Computed values

Crystal	Space group	Case	Method	Remark	Result
manganese at the coincidence-lattice interface between the (111) face of Cu and the (0001) face of Ti	-	one solute atom per 0.66 nm², matched at 4:3 surface cells, rotated by 30°, Ti strained by -0.6% and -0.6%	r²SCAN	not checked against measurements; an idealized interface, with no sites tried inside the Ti; the conductor would break within itself first	solute segregation energy to the free Cu fracture surface relative to a substitutional site in bulk Cu (negative if bound) -0.14 eV
H-terminated Si(110) (one H per surface Si atom)	-	etch step (*Si)(*SiH)2SiH + HF(g) → (*Si)(*SiH)2SiF + H2(g) (HF replacing H), 1.25 nm² cell	HSE06-D3(BJ)//r2SCAN+rVV10 with a CCSD(T) cluster correction	r2SCAN+rVV10 missed its lab check on barriers	activation barrier relative to the adsorbed reactants 1.67 eV; saddle-point energy relative to the separated-reactant asymptote 1.58 eV; activation energy of the reverse reaction starting from the adsorbed products 2.53 eV
appearance of Br⁺ from gaseous SiOClBr under electron impact (co-products: SiOCl + 2 e⁻)	-	-	ωB97M-V//ωB97X-D3(BJ)	not checked against measurements	thermochemical threshold E_th(0 K) 15.26 eV
wurtzite aluminum nitride	P6_3mc	Ru_Al, net spin 0 μB at charge +1 and 1 μB at charge 0	DD-r2SCAN	-	E(+1/0) - E_VBM 3.14 eV; E_CBM - E(+1/0) 3.50 eV
aqueous equilibrium [WO3(OH)]⁻ + C2H5NO2 ⇌ [WO2(C2H4NO2)(OH)2]⁻	-	ligand, in any protonation state: glycinate	DLPNO-CCSD(T)/CBS//B3LYP-D4 plus ωB97M-V/SMD solvation with no outer waters	not checked against measurements, and ωB97M-V/SMD's mean absolute error on binding constants is 8.1 log units	base-10 logarithm of the equilibrium constant at 25 °C 2.0
gas-phase ligand exchange NbH3Cp2 + Al(CH3)3 → NbH2(CH3)Cp2 + AlH(CH3)2	-	-	ωB97M-V//ωB97X-D3(BJ)	-	quantum tunnelling correction factor at 100 °C from the Eckart model for the highest transition state 1.1; quantum tunnelling correction factor at 200 °C from the Eckart model for the highest transition state 1; quantum tunnelling correction factor at 300 °C from the Eckart model for the highest transition state 1; quantum tunnelling correction factor at 400 °C from the Eckart model for the highest transition state 1
Ca-Si co-doped wurtzite AlN with 8.33% Ca and 8.33% Si on the cation sites	-	(0001) film at -2% biaxial strain, one quasi-random Al40Ca4Si4N48 cell	r2SCAN+rVV10	-	average Bader charge of Al 2.50 e; average Bader charge of Ca 1.41 e; average Bader charge of Si 3.15 e; average Bader charge of N -2.46 e
oxygen vacancy near the interface between Al2O3 and As-terminated In0.5Ga0.5As(001)	-	5.2 Å into the amorphous Al2O3 from interface 1, the upper As-terminated (001) face of In0.5Ga0.5As against Al2O3, at a site bonded to 3 Al	HISS	one site in one model; shallow levels aren't counted	charge state with minimum formation energy at the In0.5Ga0.5As VBM 1 e; charge state with the lowest formation energy for E_F at the CBM of In0.5Ga0.5As 0.00 e
clean W(110) surface	-	surface W atom (bonded to 10 W, and to F of the adsorbate; level with the adsorbate-free surface's top heavy atom; one of 4 alike) beside reacted XeF2 (split into Xe (on W) and 2 × F (on W)), coverage 0.88 per nm²	PBEsol ΔSCF on r2SCAN+rVV10 geometries	its lab check passed, but had no case like this; other products may be lower	binding energy E_b of the tungsten 4f7/2 level with respect to the Fermi energy after calibration to one experimental line 31.41 eV; tungsten 4f7/2 core-electron binding energy shift (ΔCEBE) from the same level in the substrate 0.02 eV
melt-quenched amorphous InGaZnO4 (quench rate 270 K/ps)	-	O atom (bonded to 2 In and 1 Ga at 1.84 to 2.16 Å), defect-free, quenched sample 7	r²SCAN	such values missed their lab check; a learned potential made the glass	¹⁷O quadrupolar coupling constant C_Q 5.58 MHz; η_Q 0.14
NiAl(110) with 4.3 Cl per nm² on its terrace	-	etch step *AlCl2 + *Cl → AlCl3(g) (the Al is an adatom, and takes Cl from the terrace), 0.92 nm² cell	r2SCAN+rVV10	not checked against measurements	ΔE‡ 0.36 eV; activation energy of the reverse reaction, measured from the adsorbed products 0.37 eV; overall activation energy with desorption included, taken as the largest climb from any state to a later one 2.01 eV
tin triphosphide	R-3m	r2SCAN structure	r2SCAN + Boltzmann transport with a constant mean free path	not checked against measurements	Δρ_⊥/ρ_0 (orbital, averaged over three axes, Bλ = 100 T·nm) 0.51 %; Δρ_⊥/ρ_0 (orbital, averaged over three axes, Bλ = 1000 T·nm) 21 %; orbital Δρ/ρ (B ∥ I, three-axis average, Bℓ = 100 T nm) 0.30 %; orbital Δρ/ρ (B ∥ I, three-axis average, Bℓ = 1000 T nm) 15 %
single N-for-O substitution in an amorphous oxide with cation composition In:Ga:Zn = 3:1:1	-	at an O site originally bonded to Ga at 1.83 Å, In at 2.07 Å, In at 2.20 Å	HSE06	a learned potential made the glass; not checked against measurements, and a related check on crystals missed; a single hole may be bound too weakly; one site in one model	E_CBM - E(+1/0) 0.63 eV; E_CBM - E(0/−1) 0.16 eV; E(+1/0) - E_VBM 1.56 eV; E(0/−1) - E_VBM 2.03 eV
bare TiN(100)	-	tricarbonyl(2,3-dimethylbutadiene)ruthenium adsorbed on a full inhibitor layer of ethanol (bound by EtOH → C2H5O* + ½ H2; 6.7 per nm²), less one molecule per cell,, 1.78 nm² cell, gas at 10 Pa	transition-state theory on r2SCAN+rVV10	not checked against measurements; its electronic state is in doubt; with estimated vibrations	log10 of the equilibrium site occupancy (fraction of sites) by the intact molecule at 250 °C, neglecting reactions -9.3
clean Ru(0001) surface	-	H2O adsorbed on a full inhibitor layer of butylphosphonic acid (bound by BuPO3H2 → PC4H10O3* + ½ H2; 5.7 per nm²), 1.57 nm² cell	transition-state theory on optB88-vdW//r2SCAN+rVV10	r2SCAN+rVV10 missed its lab check on layers' densities and losses; includes a rearrangement of the surface	Arrhenius activation energy for molecular desorption (250 °C) 0.50 eV; log10 of the first-order rate constant for molecular desorption in s⁻¹ at 150 °C 11.7; log10 of the first-order rate constant for molecular desorption in s⁻¹ at 250 °C 12.9
amorphous Al2O3 between TiN(001) electrodes	-	Ti atom (bonded to 5 N at 2.03 to 2.19 Å and 1 O at 2.18 Å; in the electrode's outer plane) in a stack	PBEsol ΔSCF on r2SCAN geometries	atoms' shifts narrowly missed their lab check; one small model of the interface; the stack has a lower, rebuilt form	binding energy of the titanium 2p3/2 core level from the Fermi energy, calibrated using one experimental line 455.76 eV; Ti 2p core-level shift relative to the mean binding energy inside the electrode 0.15 eV; initial-state contribution to the Ti 2p core-level shift relative to the mean line inside the electrode 0.23 eV; screening part of the Ti 2p XPS chemical shift, measured from the mean peak position inside the electrode -0.08 eV